Within a collision-limit estimate on PBE0-D3(BJ), the gas-phase reaction [Zn(OiPr)2]2 → 2 Zn(OiPr)2 (remark: not checked against measurements) is found to have a log10 of the upper-bound first-order rate constant (s⁻¹) in the high-pressure limit at 200 °C of 1.2, a log10 of the upper-bound first-order rate constant (s⁻¹) in the high-pressure limit at 300 °C of 4.6 and a log10 of the upper-bound first-order rate constant (s⁻¹) in the high-pressure limit at 400 °C of 6.9.
Within RPBE//rev-vdW-DF2, Cl adatom layer on the (321) face of molybdenum (1.11 nm² cell) (remark: a forced packing, past saturation) is found to have a mean formation energy per adsorbate at 16.2 per nm², against Cl2(g) of -1.02 eV.
a (110)-oriented rock-salt MgO/BeO superlattice (7 and 1 cation planes in turn, stress-free, space group Pm) was studied in DFT-PBEsol (remark: not checked against measurements), where its softest optical mode frequency at Γ (32 atoms per cell, LO-TO splitting not included) equals 130 1/cm and its highest optical phonon frequency at q = 0 (32-atom cell, no non-analytical correction) equals 967 1/cm.
H2O adsorbed on bare NiO(100) (coverage 0.73 per nm², intact) was studied in r2SCAN+rVV10 (remark: not checked against measurements; no Hubbard U), where its adsorption energy (negative if bound) equals -0.74 eV.
lanthanum-doped Hf0.5Zr0.5O2 in the polar Pca2_1 phase, La on 18.8% of cation sites with compensating V_O on 4.69% of O sites (stress-free, one quasi-random Hf13Zr13La6O61 cell, single domain, axis 1 the long one and 3 along the polarization as counted from fluorite) was studied in DFT-PBEsol (remark: not checked against measurements), where its piezoelectric charge coefficient (d31) equals -0.9 pm/V, its piezoelectric charge coefficient (d32) equals -0.9 pm/V, its piezoelectric charge coefficient (d15) equals -0.4 pm/V and its piezoelectric charge coefficient (d24) equals 9.6 pm/V.
SiCl2 adsorbed on Ir(111), with a quarter layer of O in fcc hollows (2×2) (coverage 0.98 per nm², intact) was studied in rev-vdW-DF2 (remark: a bond of the surface opens), where its length of the shortest adsorbate-to-surface Si-Ir bond equals 2.34 Å.
An O atom (bonded to 1 In and 3 Ga; to 1 In and 2 Ga without the defect; 3.47 Å from the defect) at an O vacancy (charge +2; the missing O was bonded to 1 In and 2 Ga; nearest metals Ga at 2.4 Å, In at 2.5 Å, Ga at 2.9 Å, Ga at 2.9 Å and Ga at 3.3 Å) in amorphous In-Ga-Zn-O (In:Ga:Zn = 1:4:1) was studied in DFT-r2SCAN (remark: not checked against measurements; a learned potential made the glass; without the cell's charged background, about 0.2 eV higher per unit of positive charge; with the core hole its sign may differ), where its O 1s binding energy shift without final-state effects, relative to the O average in the defect-free film equals 0.47 eV and its O 1s binding energy shift without final-state effects, relative to the same atom in the absence of the defect equals 0.33 eV.
A vacant arsenic site in zinc-blende GaAs (charge -1, atom: Ga with 4 As at 2.44 to 2.47 Å, 4.8 Å from the defect) was studied in PBEsol ΔSCF on r2SCAN geometries (remark: such values missed their lab check, which had only other elements; one k-point can split like atoms by about 0.3 eV), where its Ga 2p BE shift vs. pristine crystal equals -0.30 eV.